Calculated properties

At the r2SCAN+rVV10 level, the band of the symmetric N-H stretch of weakly hydrogen-bonded NH2 bonded to Hf and Si (the higher in wavenumber of 2 such; one mode per cell) at the reacting site after the step N-HfCl2(NH2)* + NH3 → N-HfCl(NH2)2* + HCl (earlier: HfCl4 binds at N-H and loses Cl as HCl, then NH3 replaces the grafted group's Cl with NH2, releasing HCl) on β-Si3N4(0001) covered with NH2 (6.0 nm⁻²) and NH (6.0 nm⁻²) (computational cell 1.5 nm² in area) (remark: such values missed their lab check in r2SCAN+rVV10; the product may have lower forms) shows a vibrational frequency in the harmonic approximation of 3498 cm^-1 and a harmonic wavenumber after deuteration (H → D) of 2529 cm^-1.

According to HSE06 on r2SCAN geometries, an O atom (bonded to 2 Ga and 1 Zn; 3.00 Å from the defect) at interstitial H (charge +1; as a hydroxyl; nearest metals Ga at 2.4 Å, Ga at 2.4 Å, Ga at 2.7 Å, In at 3.1 Å and Ga at 3.1 Å) in amorphous indium gallium zinc oxide with an atomic ratio of In:Ga:Zn = 1:4:1 (remark: such values missed their lab check; a learned potential made the glass) has a ¹⁷O QCC (C_Q) of 5.85 MHz.

According to r2SCAN+rVV10, the band of the Ga-F stretch of F bonded to Ga and W (mixed with the Zn-O stretch of OH bonded to two Zn; one mode per cell) at the reacting site after the step O-H* + WF6 → O-WF5* + HF on amorphous InGaZnO4 surface with 6.9 OH groups per nm² (computational cell 1.2 nm² in area) (remark: one small patch, and a learned potential made the glass; the product may have lower forms) has a mean bond distance of the stretching bonds of 1.948 angstrom and a Cartesian harmonic force constant k coupling the two atoms along their bond of 6.1 eV/Å².

According to DD-r2SCAN, a pair made of O substituting for F and a F interstitial in CaF2 (Fm-3m) (most stable geometry for each charge state) (remark: the spin is unsure; not checked against measurements) has a V_rel (q = 0) of 8.3 Å³, a rate of change of formation energy with (001) in-plane biaxial tensile strain at charge 0 of -70 meV/%, a strain derivative of the defect formation energy for uniaxial stress along [110] (tensile strain positive), charge state 0, minimum over defect orientations of -35 meV/% and a strain derivative of the defect formation energy for uniaxial stress along [110] (tensile strain positive), charge state 0, maximum over defect orientations of -4 meV/%.

At the r2SCAN+rVV10 level, La substituting for Sb in stibnite Sb2S3 (Pnma) (substitutional on Wyckoff letter c (multiplicity 4), sulfur coordination number 6, mean neighbour distance 2.84 Å) shows a Bader charge on La for defect charge state q = +2 of 1.93 e, a Bader charge on La for defect charge state q = 0 of 1.93 e and a Bader charge on La for defect charge state q = -2 of 1.90 e.

According to PBE0-D3(BJ)/SMD//B3LYP-D4 with 12 explicit outer waters, the aqueous equilibrium [Sc(H2O)7]³⁺ + Br⁻ ⇌ [ScBr(H2O)5]²⁺ + 2 H2O (remark: the same calculation in ωB97M-V/SMD missed its lab check; the method's mean absolute error on like measurements is 3.3 log units; a species may have a lower form) has a log10 K_assoc at T = 25 °C of 3.1.

According to r2SCAN-D4//ωB97X-D3(BJ), the gas-phase dissociation Cu(nacnac)(CNMe) → Cu(CNMe) + nacnac (CNMe: methyl isocyanide, nacnac: N,N'-dimethyl-2,4-pentanediiminato) (remark: not checked against measurements) has a bond dissociation energy at 0 K of 4.40 eV.

According to transition-state theory on rev-vdW-DF2//r2SCAN+rVV10, the etch step *PH2 + *PH → *P + PH3(g) (PH3 forming from PH2 and a neighbouring PH; once the site has reacted with 3 HF) on pristine GaP(110) (simulation box with 1.25 nm² in-plane area) (remark: not checked against measurements; the initial surface may have a lower form; the products lie above the transition state) has a log₁₀[k(25 °C)/s⁻¹] for the barrier-crossing step of 2.3, a log₁₀[k(250 °C)/s⁻¹] for the barrier-crossing step of 6.9 and a log₁₀[k(600 °C)/s⁻¹] for the barrier-crossing step of 9.4.

At the harmonic transition-state theory on rev-vdW-DF2 level, H elimination from adsorbed cyclo[CH2CH2CH2CHCH] to adsorbed cyclo[CH2CH2CHCHCH] plus adsorbed H on the Al-terminated Ni2Al3(10-11) surface (remark: this method missed its lab check on barriers) shows a log10 of the rate constant of the forward reaction in s⁻¹ at 200 °C of 4.0, a log10 of the rate constant of the forward reaction in s⁻¹ at 300 °C of 5.6, a log10 of the rate constant of the forward reaction in s⁻¹ at 400 °C of 6.7, a log10 of the reverse reaction rate per site in s⁻¹ at unit coverages and 300 °C of 4.4 and a log10 of the reactive sticking probability at 300 °C of 0.0.

According to r²SCAN, interstitial O at the Σ3 (112)[1-10] symmetric tilt grain boundary in rock-salt TiN (solute coverage of one atom per 0.88 nm²) (remark: not checked against measurements) has a ΔW_sep per solute atom (Rice-Wang), solute at the most stable site of either fracture surface, negative for embrittlement of -1.94 eV, a ΔW_sep (solute at its lowest-energy fracture-surface site) of -0.35 J m⁻² and an energy to transfer the solute from an interstitial site in bulk TiN to its most stable site on either fracture surface of -7.54 eV.

At the HSE06 on r2SCAN geometries level, a Zn atom (bonded to 3 O; to 4 O without the defect; 2.50 Å from the defect) at interstitial H (charge -1; as a hydroxyl; nearest metals Zn at 2.2 Å, Zn at 2.3 Å, Zn at 2.3 Å, Zn at 2.4 Å and Zn at 2.5 Å) in amorphous oxide of Ga and Zn in the atomic ratio 1:5 (remark: such values missed their lab check; a learned potential made the glass; it may ionize in a larger cell; metals trap two of the electrons, and in HSE06 such forms are almost never as stable as charge +1) shows a ⁶⁷Zn quadrupole coupling constant (C_Q) of -18.0 MHz.

At the RPBE//rev-vdW-DF2 level, SiH3CH3 adsorbed on Si-terminated Mo3Si(110) precovered with 3.7 PF3 per nm² (1.35 nm² cell) (remark: the same calculation in rev-vdW-DF2 missed its lab check on clean surfaces; the layer rearranges into a higher form than its reference, and a lower one may exist) shows an adsorption energy E_ads (negative = bound) of 0.11 eV and a ΔE_ads relative to the clean surface (positive = weaker adsorption) of 0.86 eV.

At the rev-vdW-DF2 level, solid Cr(C6H5Cl)(CO)3 (C6H5Cl has SMILES Clc1ccccc1) (molecular crystal, P212121, Z = 4 (primitive cell)) (remark: this method missed its lab check on differences between like compounds) shows a ΔZPE of sublimation of -3.8 kJ mol⁻¹.

At the HSE level, a pair made of W substituting for Hf and the Hf vacancy in monoclinic HfO2 (total magnetic moment 1 μB for q = +1 and 0 μB for q = 0, metastable configuration at q = 0) (remark: one charge is never the lowest (negative U)) shows a mass-weighted displacement ΔQ between charge states +1 and 0 of 3.58 amu^½ Å and a maximum atomic displacement between charge states +1 and 0 of 0.14 angstrom.

According to r2SCAN+rVV10, Al0.75Sc0.25N:O in the held-flat layered hexagonal structure, O on 6.25% of anion sites, compensating cation vacancies on 2.08% of cation sites (wz (0001) in-plane lattice, ε∥ = +1%, 1 SQS, Al35Sc12N45O3) (remark: not checked against measurements) has a total energy relative to the wurtzite-structure film of 219.7 meV per formula unit.

According to r2SCAN+rVV10, a single Ni adatom at a B step (with a triangular microfacet) of Hf(0001) (remark: this method missed its lab check on barriers; the slab's magnetism may be an artefact) has a ledge diffusion barrier, hopping at the foot of the step of 0.165 eV, a step-descent barrier by hopping, from the upper step edge of 1.409 eV and an energy barrier for an adatom at the upper step edge to descend by exchange with a step-edge atom of 0.575 eV.

According to r2SCAN+rVV10 with HSE06 band edges + a hydrogenic model with r2SCAN's band mass, a Mg interstitial defect in zinc-blende CdTe (F-43m) (remark: a lower state may be missing; spin-orbit coupling matters here, and is left out) has a trap level Et − Ev (2+/+) of 1.52 eV, a trap depth Ec − Et (2+/+) of 0.05 eV, a trap level Et − Ev (+/0) of 1.56 eV and a trap depth Ec − Et (+/0) of 0.01 eV.

At the HSE level, As substituting for Ga in ordered Ga0.5Al0.5Sb (P-4m2) (ordered alloy) (remark: a charge may not be stable) shows a highest stable charge state of 2 e.

According to PBEsol ΔSCF on r2SCAN+rVV10 geometries, a C atom (bonded to H and 2 C) of intact adsorbed 2,2,6,6-tetramethyl-3,5-heptanedione (enol) on clean (111) surface of copper (surface concentration Γ = 0.67 nm⁻²) (remark: not checked against measurements) has a core-level C 1s binding-energy shift (relative to C bonded to H and 2 C in gaseous Hthd, after adding the adsorbate-free surface's work function) of -0.62 eV.

At the HSE level, Na substituting for In in cubic InP (F-43m) (charge -1, spin 1/2, about C3v symmetry, nucleus: In with 4 P at 2.55 to 2.57 Å, 2.56 Å from the atom with the most spin, mean of 3 alike) (remark: the isotropic part lacks core polarization) shows a ¹¹⁵In isotropic hyperfine constant of -103 MHz and a ¹¹⁵In anisotropic HF coupling A_aniso (A∥ = A_iso + 2A_aniso) of -2.75 MHz.

According to r2SCAN+rVV10, the band of the bend of OH bonded to two Zr (mixed with the symmetric Zr-O stretch of OH bonded to two Zr; antisymmetric Zr-O stretch of OH bonded to two Zr; the 4th highest in wavenumber of 4 such; one mode per cell) at the reacting site before the step O-H* + SiMe3(NMe2) → O-SiMe3* + HNMe2 on hydroxylated monoclinic ZrO2(001), with 7.5 bridging OH per nm² (1.1 nm² cell) (remark: not checked against measurements; less sure, as it couples to atoms that were held) has a per-cell infrared absorption intensity for light polarized normal to the surface of 3.7 km/mol.

According to r2SCAN+rVV10, a C atom (bonded to H and 2 C) of intact adsorbed hexafluoroacetylacetone (enol) on bare (010) β-Ga2O3 (surface concentration Γ = 0.73 nm⁻²) (remark: the surface is metastable, as it has a lower form; at best metastable, as a reacted form is lower; a bond of the surface opens) has a r(C-H) of 1.08 angstrom, a minimum C–C bond length of 1.33 angstrom, a longest C–C bond length of 1.51 angstrom and a height relative to the topmost heavy atom of the surface before adsorption of 2.3 angstrom.

According to HSE06 on r2SCAN geometries, an In atom (bonded to 6 O at 2.13 to 2.53 Å) in amorphous indium gallium zinc oxide with an atomic ratio of In:Ga:Zn = 4:1:1 (defect-free quenched configuration #7) (remark: such values missed their lab check, which had only other elements; a learned potential made the glass) has a nuclear quadrupole interaction constant C_Q(¹¹⁵In) of 179 MHz.

At the r2SCAN with HSE06 band edges level, a Si interstitial defect in cubic Sc2O3 (remark: a lower state may be missing; a charge may not be stable; such peaks were too low in GaN) shows a free-to-bound emission peak (radiative hole capture, initial q = +1) of 3.47 eV.

At the RPBE on PBEsol geometries level, Pt on Al's site at the 1/2⟨110⟩ 60° dislocation in Al (Fm-3m) (Burgers vector 1/2⟨110⟩, line along ⟨110⟩, glide plane (111), one defect per 8.5 Å of line) (remark: the same calculation in r2SCAN missed its lab check) shows a defect–dislocation binding energy, positive for attraction of 0.25 eV.

At the r²SCAN level, Ti at the Σ5 (310)[001] symmetric tilt grain boundary in bcc W (one solute atom per 0.79 nm²) (remark: only its sign was checked against measurements) shows a ΔW_sep per solute atom (Rice-Wang), solute at the most stable site of either fracture surface, negative for embrittlement of -0.93 eV and a ΔW_sep (solute at its lowest-energy fracture-surface site) of -0.19 J m⁻².

At the optB88-vdW//rev-vdW-DF2 level, the Si-transfer step from adsorbed SiCH3 to the Pt(111) surface, SiCH3* → CH3* + Si* (remark: not checked against measurements) shows an energy change of the surface reaction, each species adsorbed on its own of 0.65 eV.

According to HSE06 ΔSCF, a Zn atom (bonded to 4 O at 1.94 to 2.04 Å; 3.0 Å from the defect's centre; 6.7 Å into the amorphous InGaZnO4 from the other interface) at an O vacancy with added 2 H (charge +4; 6.3 Å into the amorphous InGaZnO4 from the interface) in a stack of a-Al2O3/a-InGaZnO4 stack (remark: atoms' shifts narrowly missed their lab check; one small model of the interface; includes a wider rearrangement of the stack; an unsure alignment; the passivant doesn't stay bonded at the defect) has a Zn 2p core-level shift relative to the same atom in the defect-free structure of 0.84 eV.

According to r²SCAN, N on S's site next to Se on S's site in 2H-MoS2 (P63/mmc) (2H polytype, at the measured lattice, charge 0, C1 symmetry, local vibrational mode: the 4th highest of 4, mostly of atoms other than the defect's N, in a phonon gap) (remark: its lab check passed, but had no case like this) has a vibrational frequency in the harmonic approximation of 253 cm^-1.

According to RPBE on r2SCAN geometries, dissolved Pt in RuSi (Pm-3m) (chemical-potential range limited by precipitation of the pure elements or by vacancies forming spontaneously, without other compounds as competing phases) (remark: the same calculation in r2SCAN missed its lab check; this route is in doubt) has an activation energy for Si-vacancy-mediated diffusion at equilibrium under Ru-rich conditions, referenced to the most stable site of 3.57 eV and a Si-rich equilibrium activation enthalpy of diffusion via V_Si, with its most stable site as the zero of energy of 4.98 eV.

At the r²SCAN level, a Ga atom (bonded to 5 O; to 4 O without the defect; 3.41 Å from the defect) at interstitial H (charge -1; as a hydroxyl; nearest metals Zn at 2.4 Å, Ga at 2.5 Å, Ga at 2.5 Å, Ga at 2.6 Å and Zn at 3.3 Å) in amorphous indium gallium zinc oxide with an atomic ratio of In:Ga:Zn = 2:1:3 (remark: not checked against measurements; a learned potential made the glass; metals trap two of the electrons, and in HSE06 such forms are almost never as stable as charge +1; includes a lasting rearrangement of the glass; without the cell's charged background, about 0.2 eV higher per unit of positive charge; with the core hole its sign may differ) shows a ΔEB(Ga 1s, initial state) with respect to the pristine-film Ga average of 0.08 eV and an initial-state Ga 1s core-level binding energy shift relative to the same atom in the defect-free structure of -0.25 eV.

According to HSE, a pair made of Si substituting for Ga and a H interstitial defect in hexagonal GaN (total spin moment of 1 μB in the +1 charge state and 0 μB in the 0 charge state) (remark: one charge is never the lowest (negative U); the pair isn't bound at some charges) has a mass-weighted displacement ΔQ between charge states +1 and 0 of 1.87 amu^½ Å and a maximum atomic displacement between charge states +1 and 0 of 0.27 angstrom.